First-principles data

compound  symmetry  system  functional  remark  result
Hf2V3Rh  R-3m  Sc substituting for Hf, 1 in 8  DFT-r2SCAN  -  energy of substitution 0.49 eV
PtNb₂Se₆  C2/m  -  r2SCAN+rVV10+SOC  doubtful: it includes the strain energy of another functional's geometry  formation energy per atom -0.81 eV/atom
KV₂Br₃Cl₃  Cm  -  DFT-r2SCAN  -  near-Fermi-level density of states (DOS, window half-width ≈ 0.4 eV) 0.430 states/eV per atom; spin polarization near the Fermi level 100 %; maximum atom-resolved spin moment 2.316 Bohr magnetons; ΔH_mix relative to KV₂Cl₆ (P-31m) and KV₂Br₆ (P-31m) -6.345 meV per atom
LaRh₂Si₂N  I4/mmm  O_N, 1 in every 5 substituted  DFT-HSE06  doubtful: it includes the strain energy of another functional's geometry  energy of substitution -1.99 eV
HfZr₅NbN₇  R3m  V_N× (site 3 of 7), 42-atom cell, μi = μi(pure element)  r2SCAN+SOC  doubtful: it includes the strain energy of another functional's geometry  formation energy E_f 2.34 eV
SrZnSb₂  Pnma  (001) surface, d_slab = 11.0 Å  DFT-PBEsol  -  WF 3.98 eV
Ba₃ScZr₂O₉  P-3m1  Ca_Ba (site 2 of 2), 1 in every 6 substituted  r2SCAN+SOC  -  near-Fermi-level density of states (DOS, window half-width ≈ 0.4 eV) 0.666 states/eV per atom
LaSc₂Al₃  P4/mmm  (110) surface, d_slab = 12.2 Å  r2SCAN+SOC  -  near-Fermi-level density of states (DOS, window half-width ≈ 0.2 eV) 0.529 states/eV per atom
MgGa₂S₂Se₂  P1  -  DFT-HSE06  -  unit cell dimension a 5.645 Å; unit cell dimension b 5.677 Å; length of lattice vector c 6.556 Å; crystal density 3.794 g/cm3; average distance from each atom to its closest neighbor 2.351 Å; average distance between Ga and its 4 nearest neighbours 2.354 Å
TaTi₂Sn₂Se₁₀  C2/m  -  r2SCAN+D3(BJ)-ATM  -  near-Fermi-level density of states (DOS, window half-width ≈ 0.4 eV) 0.293 states/eV per atom
Ga₅Al₂N₇  Imm2  As_N (site 4 of 4), x_As = 2.86%  GW (G0W0@r2SCAN)  -  calculated widest band gap in the vicinity of the Fermi level 2.948 eV; calculated energy gap between occupied and unoccupied states 2.948 eV
SrCu3O4  P4/mmm  neutral Ar interstitial, 32-atom cell  HSE12s  -  total magnetization of the cell 12 Bohr magnetons; maximum atom-resolved spin moment 0.812 Bohr magnetons